BaMg2AuSi (I4mm), indium incorporated on the gold sublattice (InAu), 1 in 5 / HSE12s / density of states within about 0.4 eV of the Fermi level: 0.343 states/eV per atom
Sr2Zn4Ga3Ge (C222), neutral zinc vacancy (VZn) (site 2 of 3), 30-atom cell / HSE06 hybrid DFT / density of states within about 0.4 eV of the Fermi level: 0.337 states/eV per atom
SrYPb6 (Fm-3m), neutral Sr-on-Pb antisite, 32-atom cell / DFT-LDA / density of states within about 0.4 eV of the Fermi level: 0.465 states/eV per atom
MgLaY (I4mm), Ca substituting for Mg, 1 in 9 / r2SCAN meta-GGA / density of states within about 0.4 eV of the Fermi level: 1.146 states/eV per atom
D019 Ti3In (P63/mmc), sodium incorporated on the titanium sublattice (NaTi), 8.33% Na / AM05 / density of states within about 0.4 eV of the Fermi level: 1.288 states/eV per atom
ZrV3Mo2N6 (P3m1), chromium incorporated on the molybdenum sublattice (Cr_Mo) (site 1 of 2), 16.7% Cr / DFT-LDA / density of states within about 0.4 eV of the Fermi level: 0.543 states/eV per atom
ZrIrIn5 (P4/mmm), hafnium incorporated on the zirconium sublattice (HfZr), 1 in 4 / vdW-DF-cx / density of states within about 0.4 eV of the Fermi level: 0.451 states/eV per atom
TiMoSeTe3 (P-1) / BEEF-vdW / density of states within about 0.4 eV of the Fermi level: 0.673 states/eV per atom